Crystal	Symmetry	Case	Theory	Result
MoNi4	I4/m	-1.5% biaxial strain in the (001) plane	PBEsol	density of states within about 0.2 eV of the Fermi level 1.059 states/eV per atom; energy relative to the unstrained cell 4.966 meV/atom; mean in-plane stress, positive in tension -4.676 GPa
La₂AsTe	P4/mmm	-	HISS	density of states within about 0.2 eV of the Fermi level 0.288 states/eV per atom; mean Fermi velocity 8.764 10⁵ m/s; shear modulus (Hill average) 38.90 GPa; Young's modulus (Hill average) 97.97 GPa; elastic constant C11 118.2 GPa; elastic constant C12 66.32 GPa
LaAg₂Ga₂	I4/mmm	-	HISS	density of states within about 0.2 eV of the Fermi level 0.389 states/eV per atom
MgAu₂ZnAl	P3m1	-	vdW-DF3-opt1	density of states within about 0.2 eV of the Fermi level 0.260 states/eV per atom
Ti₂ZrN₃	I4/mmm	in the Ti₂NbN₃ lattice	r2SCAN	density of states within about 0.2 eV of the Fermi level 0.351 states/eV per atom
ZrRhPtAu	Pmmm	-	MS-B86bl	density of states within about 0.2 eV of the Fermi level 0.100 states/eV per atom
HfZr₂CN₂	I4mm	-	PBEsol	density of states within about 0.2 eV of the Fermi level 0.259 states/eV per atom; shear modulus (Hill average) 180.6 GPa; Young's modulus (Hill average) 440.7 GPa; elastic constant C11 495.7 GPa; elastic constant C12 190.0 GPa; elastic constant C13 109.7 GPa
TiPtCuAl	F4̄3m	in the TiNiCuAl lattice	MS-B86bl	density of states within about 0.2 eV of the Fermi level 0.337 states/eV per atom; mean Fermi velocity 2.682 10⁵ m/s
SrCo2Ge2	I4/mmm	-	HSEsol	density of states within about 0.2 eV of the Fermi level 0.207 states/eV per atom
MoPt3	I4/mmm	-	LDA	density of states within about 0.2 eV of the Fermi level 0.778 states/eV per atom; mean Fermi velocity 4.249 10⁵ m/s
Pt₂GeSi	Cm	in the Sn₂GeSi lattice	HSE06	density of states within about 0.2 eV of the Fermi level 0.385 states/eV per atom
Ir₃In	Pm3̄m	in the Pt₃In lattice	LDA	density of states within about 0.2 eV of the Fermi level 1.119 states/eV per atom